Computed values

| Compound | Symmetry | Functional | net magnetic moment μ [μB/atom] |
|---|---|---|---|
| inverse perovskite Ba₃PbO | No. 221 | r²SCAN+rVV10 | 0.0 |
| Zr₃Zn | No. 221 | r2SCAN | 0.0 |